{"formula": "Mg3ZnO4", "sg": "Pm-3m", "case": "neutral Zn vacancy, 32-atom cell", "xc": "PBE+D3(BJ)+U", "largest local spin magnetic moment μ_spin [Bohr magnetons]": 0.149}